Simulation summary

[HSE] PdNiF6 (space group R-3), (11-20) surface, 12.3 Å film: calculated energy gap = 2.66 eV
[HSE] Mo3W2Nb2 (space group C2/m, No. 12), (100)-oriented surface, film thickness 9.9 Å: calculated energy gap = 0.00 eV